r²SCAN run on Ba2Ag in I4/mmm, (110) surface, 11.5 Å film finished: work function = 2.32 eV
r²SCAN run on Hf₄S in P2/c, (001) surface plane, 11.4 Å thin film finished: work function = 3.24 eV
BEEF-vdW run on SrScAs in I4/mmm, (100) surface plane, 8.7 Å thin film finished: work function = 3.28 eV
GGA-PBEsol run on HfTi₂Te₆, Al at the Ti position in a sheet, 1 in every 8 substituted finished: work function = 4.88 eV
vdW-DF3-opt1 run on Sc₃Zn₂Ga in P4/mmm, (110) surface plane, 9.3 Å thin film finished: work function = 4.07 eV
r²SCAN run on Ca₂AuGe₂ in C2/m, (010) surface plane, 6.6 Å thin film finished: work function = 3.64 eV
BEEF-vdW run on Ru₂PtAl₃, film, in (101) orientation,, thickness ≈ 11 Å, indexed as {310} in the underlying cubic cell, Ge substituted for the outermost Al finished: work function = 4.57 eV
HSE run on Au₂Ag₃, film, in (100) orientation,, ca. 10 Å thick, outermost silver exchanged for cadmium finished: work function = 4.43 eV
r²SCAN run on MnPtAl in P63/mmc, (11-20) surface, 6.4 Å film finished: work function = 4.73 eV
GGA-PBEsol run on TiNiAl₆ in C2/m, (010) surface plane, 3.9 Å thin film finished: work function = 4.33 eV
DFT-LDA run on Y₂FeGa₆, film, in (111) orientation,, approximately 15 Å thick, indexed in the unit cell of the ordered structure finished: work function = 4.19 eV
optB88-vdW run on Ru₂GeSi in P2₁, (100) surface plane, 9.5 Å thin film finished: work function = 4.85 eV
r2SCAN+rVV10 run on SrMg₂Zn₂ in I4/mmm, (100) surface plane, 11.0 Å thin film finished: work function = 3.38 eV
GGA-PBEsol run on ZrTi₂Nb₂N₅ in I4mm, (110) surface plane, 4.4 Å thin film finished: work function = 2.98 eV
HSE run on Pd5SnSe2, Ni substituting for Pd (10-fold site) in a sheet, 1 in 20 (remark: doubtful) finished: work function = 5.21 eV
r2SCAN+SOC run on IrRhZn₄Si₂ in P6̄m2, (112̄0) surface plane, 10.1 Å thin film (remark: doubtful: the cell's symmetry or starting geometry may have kept it from a lower structure) finished: work function = 4.82 eV
GGA-PBEsol run on ZrCo₂Ni₄ in I4/mmm, (101) surface plane, 3.7 Å thin film finished: work function = 5.08 eV
r²SCAN run on Mg₂Y₃Ag in P4/mmm, (110) surface plane, 5.2 Å thin film finished: work function = 3.61 eV
HSE run on TaSnPtS₆ in Cm, 2D form, 2L (remark: doubtful) finished: work function = 5.29 eV
r²SCAN run on VIr3 in Pm-3m, (311) surface, 5.7 Å film finished: work function = 4.75 eV
OFR2 run on Pd3AuSn in C2/c, (001) surface, 6.9 Å film finished: work function = 4.79 eV
vdW-DF2 run on MnP-type NiSi in Pnma, (001) surface, 11.0 Å film finished: work function = 4.87 eV; vs experimental value: NiSi (Pnma): work function = 4.84 eV
GGA-PBEsol run on EuTiO₃Cl, film, in (100) orientation,, ca. 9 Å thick, outermost oxygen exchanged for selenium finished: work function = 6.30 eV
HSE run on PtSi, film, in (101) orientation,, ca. 8 Å thick, outermost platinum exchanged for cobalt finished: work function = 4.10 eV